Simulation summary

Compound	Method	Remark	Result
the reaction Ta((CH3)3CNH2)(NH2)* → Ta(NH2)* + (CH3)3CNH2* on N-terminated ε-TaN(10-11)	rev-vdW-DF2	-	Ta-N bond length in the transition state (breaking bond) 3.30 Å; imaginary frequency of the transition state (magnitude, rigid slab) 144 cm-1; transition-state net Bader charge of the adsorbate 0.74 e; zero-point energy correction to the forward activation energy -0.07 eV
reaction Ta((CH3)3CN)(N(CH3)2)2* → Ta(N(CH3)2)2* + (CH3)3CN* on Al-terminated Al3Ta(110)	rev-vdW-DF2	the saddle has no imaginary mode on a rigid slab	Ta-N bond length in the transition state (breaking bond) 3.11 Å; transition-state net Bader charge of the adsorbate -2.49 e; zero-point energy correction to the forward activation energy -0.03 eV